r2SCAN meta-GGA run on CuAg5 (space group Cmmm), +1.5% biaxial strain in the (001) plane finished: E(ε) − E(0) = 1.344 meV per atom, direction-averaged in-plane stress σip (positive for tension) = 0.746 GPa